Simulation summary

DD-PBE0 on HSE06 geometries predicts that a N vacancy defect next to an In substitutional on Ga in GaN (charge +2, spin 1/2, about Cs symmetry, nucleus: Ga with 3 N at 1.88 Å, 3.38 Å from the atom with the most spin) (remark: the isotropic part lacks core polarization) has an A_iso(⁶⁹Ga) of -40.0 MHz and a Ga-69 dipolar hyperfine constant A_dip (A∥ = A_iso + 2A_dip) of 12.3 MHz.

HSE06 predicts that a Si substitutional on Ga next to a Be substitutional on Ga in monoclinic Ga2O3 (charge +1, spin 1/2, on the Ga site with 4 O at a mean 1.84 Å and the Ga site with 4 O at a mean 1.84 Å, about Cs symmetry, nucleus: Ga with 6 O at 1.92 to 2.08 Å, 4.2 Å from the atom with the most spin, mean of 2 alike) (remark: the isotropic part lacks core polarization) has an A_iso(⁶⁹Ga) of -3.16 MHz and a Ga-69 dipolar hyperfine constant A_dip (A∥ = A_iso + 2A_dip) of 0.22 MHz.

r²SCAN on HSE06 geometries predicts that a Si substitutional on As next to a Ga-on-As antisite in GaAs (charge +1, spin 1, about Cs symmetry, nucleus: Ga with 3 Ga at 2.55 to 2.59 Å, part of the defect and with the most spin) (remark: the ground state is unsure; the isotropic part lacks core polarization; in a test radical the isotropic part was over 25% off the all-electron value) has an A_iso(⁶⁹Ga) of -181 MHz and a Ga-69 dipolar hyperfine constant A_dip (A∥ = A_iso + 2A_dip) of -38.7 MHz.

PBEsol on HSE06 geometries predicts that a P vacancy defect next to a Si substitutional on Ga in GaP (charge -1, spin 1/2, about C1 symmetry, nucleus: Ga with 4 P at 2.35 to 2.37 Å, 4.0 Å from the atom with the most spin) (remark: a lower, rearranged state exists; the isotropic part lacks core polarization) has an A_iso(⁶⁹Ga) of 101 MHz and a Ga-69 dipolar hyperfine constant A_dip (A∥ = A_iso + 2A_dip) of 5.75 MHz.